Computed values

clean Ru(0001) vs. amorphous Ta2O5 with 4.7 OH/nm², initial uptake of (ethylcyclopentadienyl)(pyrrolyl)ruthenium with no inhibitor, precursor partial pressure 10 Pa
functional: transition-state theory on r²SCAN+rVV10 (no better than guessing on published processes)
remark: this method missed its lab check on sticking probabilities; first steps on ideal surfaces, not a film's selectivity; one patch of a glass that a learned potential made; the limits are for a further step that takes 1 s or no time; the slab has a lower form; this approach missed its lab check on selectivity; uptake on Ru(0001) may be too high; uptake on Ta2O5 may be too high
lower limit of log10 of the uptake rate on Ru(0001) over that on Ta2O5 (250 °C): 0.0
lower limit of log10 of the uptake rate on Ru(0001) over that on Ta2O5 (350 °C): 0.0
upper limit of log10 of the uptake rate on Ru(0001) over that on Ta2O5 (250 °C): 1.0
upper limit of log10 of the uptake rate on Ru(0001) over that on Ta2O5 (350 °C): 1.2

clean Sb-terminated Si(001)-(2×1), neutral In atom on Si's site, A = 2.36 nm² per surface cell
functional: rev-vdW-DF2//r²SCAN+rVV10
remark: r2SCAN+rVV10 missed its lab check; includes a rearrangement of the surface; its electronic state is in doubt
segregation energy from the ninth atomic layer to the third atomic layer (under a dimer row) (negative if favourable): 0.09 eV

bixbyite indium sesquioxide, O(i)–H(i), global-minimum configuration found for each charge state
functional: hybrid DFT (HSE06)
remark: the pair may not be bound; not checked against measurements
relaxation volume (charge +2, Fermi level at the valence band top): 14.2 Å³
relaxation volume (charge +2, Fermi level at the conduction band bottom): 26.1 Å³

glassy SiO2, reaction Si-O + NH3 → Si-NH2 + H-O of one molecule with one Si-O bond, before the molecule arrives, at one 1.63 Å bond selected for its low-energy transition state, attacked Si coordinated to 4 O, leaving O to 2 Si at 143° to that bond
functional: r²SCAN+rVV10
remark: a learned potential made the glass
Bader charge of the attacked Si: 3.27 e
Bader charge of the leaving O: -1.62 e

monoclinic gallia, Hg(Ga), Ga site, CN = 6 (O), d_avg = 2.00 Å, M = 1 μB (q = 0), 0 μB (q = -1)
functional: hybrid DFT (HSE06)
remark: the host also self-traps holes; such values missed their lab check
emission width at 0 K (hole capture at charge -1): 0.44 eV

the reaction CH3CCH* → CH2CCH* + H* on Al/Sc-terminated Al3Sc(111)
functional: RPBE//rev-vdW-DF2
remark: not checked against measurements
reaction energy (each species adsorbed separately): 0.50 eV

MgO (Fm-3m), Ca on Mg's site, neutral
functional: hybrid DFT (HSE06)
on-site force constant of Ca (in any direction): 18.3 eV/Å²

neutral S atom interacting with a neutral Pb atom in vacuum, zero of energy at infinitely separated atoms, lowest electronic state obtained
functional: scalar-relativistic MP2
remark: not checked against measurements
interaction energy (0.4 Å apart): 3640.7 eV
interaction energy (0.45 Å apart): 2595.5 eV
interaction energy (0.5 Å apart): 1895.0 eV
interaction energy (0.6 Å apart): 1079.4 eV
interaction energy (0.7 Å apart): 645.9 eV
interaction energy (0.8 Å apart): 391.7 eV

Cl-covered Si(001)-2×1 with rebonded SB steps, reaction Si2H6(g) + Cl* → SiH3* + SiH3Cl(g) (exchange with a surface group; the two bonds swap partners) at a surface Si atom that is rebonded to a step, A = 4.73 nm² per surface cell
functional: transition-state theory on RPBE//r²SCAN+rVV10
remark: not checked against measurements
log10 of the rate of crossing the barrier in s⁻¹ (from the gas at 1 Torr, per free site, 400 °C): -21.5
log10 of the rate of crossing the barrier in s⁻¹ (from the gas at 1 Torr, per free site, 600 °C): -16.1
log10 of the rate of crossing the barrier in s⁻¹ (from the gas at 1 Torr, per free site, 800 °C): -12.7
log10 of the rate of crossing the barrier in s⁻¹ (from the gas at 1 Torr, per free site, 1000 °C): -10.3

bare TiN (100) substrate, surface Ti atom (bonded to 5 N, and to O of the adsorbate; 0.1 Å below the adsorbate-free surface's top heavy atom) beside intact adsorbed EtCOOH, 0.86 nm⁻² coverage
functional: RPBE ΔSCF on r²SCAN+rVV10 geometries
remark: its lab check passed, but had no case like this; its calibration, in a metal, may not carry over; at best metastable, as a reacted form is lower
core-level Ti 2p3/2 binding energy (from the Fermi level, calibrated to one measured line): 454.91 eV

oxygen vacancy in low-density amorphous InGaZnO4 (4.75 g/cm³), N = 168 atoms, sample 7
functional: HSE06 (relaxed in HSE06)
remark: a learned potential made the glass; not checked against measurements; the RPA puts such levels lower in energy
transition level below conduction band (+2/0, between each charge's most stable site): 0.27 eV

rhodium monosilicide (Pnma, No. 62), H(i), in equilibrium with H2 at 1 bar, compound phases excluded
functional: r²SCAN+rVV10 on rescaled r²SCAN geometries
remark: not checked against measurements
log10 of the solubility in H atoms per host atom (100 °C): -12.2
log10 of the solubility in H atoms per host atom (400 °C): -8.3
log10 of the solubility in H atoms per host atom (800 °C): -6.4

dissociation of adsorbed CH3N(CH)CH2 into adsorbed CH3N(CH)CH and H on the Al/Ir-terminated IrAl(110) surface
functional: r²SCAN+rVV10//rev-vdW-DF2
remark: the same calculation in rev-vdW-DF2 missed its lab check
activation barrier from the adsorbed reactant: 0.89 eV

substrate-free HfO2 film 5 cation layers thick, cut parallel to the (211) plane of the antipolar Pbca crystal, orientation referred to a 10.0 Å × 5.2 Å × 5.0 Å cell, in-plane strain ε_xx = ε_yy = +3%, uncovered faces
functional: r²SCAN+rVV10
remark: not checked against measurements; the k-mesh can miss a band edge
electron affinity (from the bulk band edge, face with the higher vacuum level): 2.80 eV
electron affinity (from the bulk band edge, face with the lower vacuum level): 2.10 eV

an N vacancy in a stack of amorphous HfO2 between TaN(001) electrodes, 4.5 Å inside the electrode from interface 1, at a site bonded to 6 Ta, 8.0×10¹³ per cm²
functional: hybrid DFT (HSE06)
remark: one site in one model; not checked against measurements
formation energy at the electrode's Fermi level (against N2 molecules): 0.81 eV

Al2Ti (Cmmm), Ti on Al's site, the 2b Al site, with the a axis shorter than b
functional: RPBE
remark: it's magnetic in only some functionals
local magnetic moment of the Ti defect atom along the cell's: 0.00 μB

gaseous Al(SiH3)Cl2, name: dichloro(silyl)aluminium
functional: ωB97M-V//ωB97X-D3(BJ)
change in the cation's energy on relaxing from the neutral's geometry: -0.88 eV
change in the anion's energy on relaxing from the neutral's geometry: -0.89 eV

RuAl(001)/BaTiO3(001)/RuAl(001) capacitor (P4mm film, Ru-terminated electrodes) under short-circuit boundary conditions, 17-cation-layer film, TiO2 termination, CsCl-structured RuAl strained to the film lattice, abrupt monodomain model
functional: RPBE on r²SCAN+rVV10 geometries
remark: the same calculation in HSE06 missed its lab check; the electrode is strained by up to 5.9%; carriers spilled into the film in r2SCAN+rVV10, so barriers and fields reflect a pinned band edge, not the interface
electron barrier (interface that the polarization points away from): 0.49 eV
electron barrier (interface that the polarization points toward): -0.15 eV
hole barrier (interface that the polarization points away from): 1.40 eV
hole barrier (interface that the polarization points toward): 2.04 eV

atomic O adsorbed on bare anatase TiO2(101), adsorbate density 0.86 nm^-2
functional: RPA+rSE@PBEsol//r²SCAN+rVV10
remark: not checked against measurements
adsorption energy (negative if bound): -2.28 eV

near-interfacial V_O in an amorphous SiO2/InGaZnO4 bilayer, both layers amorphous, 2.2 Å into the amorphous InGaZnO4 from interface 2, total charge 0, reaction: the O vacancy + H2 → 2 H on its cations
functional: DFT (r2SCAN)
remark: one path at one site in one model; an end point may not be fully relaxed; not checked against measurements
energy of the initial state relative to the neutral site alone and H2 in the gas: 0.61 eV
energy of the transition state relative to the neutral site alone and H2 in the gas: 1.47 eV

gas-phase reaction Ti(NHMe)(NMe2)3 → TiH(NMe2)3 + HN=CH2
functional: r²SCAN-D4//PBE0-D3(BJ)
remark: not checked against measurements
reaction enthalpy at 298 K: 207.1 kJ/mol

tetragonal zirconium oxide, As(O), μ_i = μ_i(pure element) for every species
functional: r²SCAN with HSE06 band edges
remark: an unsure finite-size correction; not checked against measurements
formation energy with Fermi level in mid gap: 6.42 eV
most stable charge with Fermi level in mid gap: 7 e

CHCN/Mo(110)
functional: rev-vdW-DF2
net Bader charge on the adsorbate: -1.75 e
work function change on adsorption (one adsorbate per 1.12 nm²): -0.13 eV
highest harmonic wavenumber of the adsorbate: 2987 cm-1

ionizing electron–molecule collision e + Ga(CF3) → CF3 + Ga⁺ + 2e in the gas phase
functional: ωB97M-V//ωB97X-D3(BJ)
remark: not checked against measurements
thermochemical threshold energy at 0 K: 8.75 eV

Ga-Zn-O in the amorphous phase (Ga:Zn at. ratio 1:2), H atom (neighbours Ga at 1.68 Å (which has 4 O), Zn at 1.71 Å (3 O); nearest O at 2.45 and 2.68 Å) at an O vacancy holding one H (charge +1; as H on metal; the missing O was bonded to 1 Ga and 3 Zn; nearest metals Ga at 1.8 Å, Zn at 1.9 Å, Zn at 2.4 Å, Zn at 3.0 Å and Zn at 3.2 Å)
functional: HSE06 on r²SCAN geometries
remark: such values missed their lab check, which had only other elements; a learned potential made the glass
quadrupole coupling C_Q of ²H: 0.077 MHz
field-gradient asymmetry η: 0.27

amorphous 1:1:2 indium-gallium-zinc oxide, O vacancy (charge +1; the missing O was bonded to 1 In, 1 Ga and 2 Zn; nearest metals In at 1.8 Å, Zn at 2.4 Å, Zn at 2.4 Å, Ga at 2.7 Å and Zn at 3.4 Å)
functional: HSE06 on r²SCAN geometries
remark: not checked against measurements; a learned potential made the glass; this form is never the stable one in HSE06
standard deviation of the whole ESR pattern from In, Ga and H hyperfine splittings: 494.4 mT
standard deviation of the whole ESR pattern from In, Ga and H hyperfine splittings (without the nucleus that adds most): 2.7 mT
participation ratio of the spin (as a share of a cell of about 160 atoms): 0.028

amorphous 3:1:2 indium-gallium-zinc oxide, H atom (neighbours In at 1.74 Å (which has 4 O); nearest O at 2.53 and 2.82 Å) at interstitial H (charge -1; as H on metal; nearest metals In at 1.7 Å, Ga at 2.9 Å, In at 3.0 Å, In at 3.4 Å and In at 3.4 Å)
functional: DFT (r2SCAN)
remark: such values missed their lab check, which had only other elements; a learned potential made the glass; usually not the lowest form at this charge
quadrupole coupling C_Q of ²H: 0.059 MHz
field-gradient asymmetry η: 0.06

layer of atomic N on the Si-terminated tetragonal MoSi2(112) surface, θ_N = 4.8 atoms/nm²
functional: r²SCAN+rVV10 on rescaled rev-vdW-DF2 geometries
remark: the same calculation in rev-vdW-DF2 missed its lab check on pure metals
mean adsorption energy per N atom (N taken from gaseous NH3 minus 3/2 H2, negative if exothermic): 0.07 eV

clean Ru(0001), reaction [C4H7O]* + Hf(NEtMe)4 → NEtMe* + [C4H7O]Hf(NEtMe)3* (Hf(NEtMe)4 = tetrakis(ethylmethylamido)hafnium) at a full inhibitor layer of butanal (bound by butanal → C4H7O* + ½ H2; 3.8 per nm²), less one molecule per cell,, 1.57 nm² slab cell, gas phase at 10 Pa
functional: transition-state theory on optB88-vdW//r²SCAN+rVV10
remark: not checked against measurements; with estimated vibrations
log10 of the rate constant of the reaction from the adsorbed state in s⁻¹ (250 °C): 0.0

amorphous Si2N2O with 1.7 NH2, 3.4 OH and 3.4 NH per nm², bis(ethylcyclopentadienyl)ruthenium adsorbed, 1.18 nm² cell
functional: transition-state theory on rev-vdW-DF2//r²SCAN+rVV10
remark: not checked against measurements; one patch of a glass that a learned potential made; the slab has a lower form
Arrhenius activation energy of molecular desorption (250 °C): 0.72 eV
log10 of the rate constant of molecular desorption in s⁻¹ (150 °C): 8.9
log10 of the rate constant of molecular desorption in s⁻¹ (250 °C): 10.5
log10 of the rate constant of molecular desorption in s⁻¹ (350 °C): 11.6
log10 of the rate constant of molecular desorption in s⁻¹ (450 °C): 12.4

SiCl4 on a-Al2O3 with 7.2 F per nm², undissociated, 0.90 molecules/nm²
functional: r²SCAN+rVV10
remark: one small patch, and a learned potential made the glass; the surface is metastable, as it has a lower form
shortest bond from adsorbate Cl to surface Al: 2.72 Å
largest change in Si-Cl bond length on adsorption: 0.046 Å

Sc3P2 (Pnma)
functional: RPBE//rev-vdW-DF2
remark: not checked against measurements
energy of formation (from solid Sc and black phosphorus): -1.28 eV/atom